First-principles data

Calculations on In(C) in 4H-SiC in #186 (4H polytype, hexagonal carbon site, q = +2, 3 unpaired spins, without phonon-carrier scattering, defect density 1e20 cm⁻³, orientation-averaged) with HSE06 (partly with r2SCAN force constants) + T-matrix and Boltzmann transport (remark: the same calculation in r2SCAN missed its lab check on dopants that give free carriers; leaves out scattering by the defect's spin or reorientation; from a small supercell, whose images affect the defect strongly) yield a lattice thermal conductivity at room temperature with defect scattering from the mass difference only of 167 W m-1 K-1.